First-principles data

r2SCAN+rVV10 predicts that C6H16N2O10Te2V2 (space group P-1) has an elastic constant (C44) of 12.5 GPa, an elastic constant (C55) of 15.2 GPa, an elastic constant (C66) of 14.8 GPa, an elastic constant (C14) of -5.5 GPa, an elastic constant (C15) of -13.3 GPa and an elastic constant (C16) of 5.6 GPa.
r²SCAN predicts that DyPt₂Ge₂ (space group P4/nmm) has a reflectance (450 nm) of 39 %, a reflectance (550 nm) of 46 %, a reflectance (633 nm) of 56 % and a reflectance (650 nm) of 56 %.
HSE gives C₁₀H₁₈P₂Sn (space group C2/c) a calculated band gap of 3.09 eV.
r2SCAN+SOC predicts that BaSiH₆ (space group R3̄m) has a r2SCAN gap with the coupling of 2.52 eV.